According to TASK, Al on Ga's site with added H near the interface of amorphous SiO2 on β-Ga2O3(-201) (2.5 Å into β-Ga2O3 from interface 1) (remark: one site in one model; one charge is only metastable; its depth differs with its charge; the same calculation in HSE06 missed its lab check) has a (+2/+1) trap energy level above the β-Ga2O3 valence band (E_T − E_V) of -0.68 eV.